## C5Ta2Zr3, (100) film, about 14 Å thick ({211} on the underlying cubic axes), with Mo for the outermost Ta
HSE results
theoretical bandgap: 0.00 eV

## MgLaCuAs2 in P3m1
GGA-PBEsol results
average volume per atom: 21.8 Å³/atom